Computed values

## NaLiMg2I6 [Cm]
PET-MAD-S 1.6 (machine-learned potential) results
atomic volume: 37.2 Å³ per atom

## GaAlS2Se [Cm], (100)-plane biaxial strain: +1%
SG4 results
calculated E_g: 1.80 eV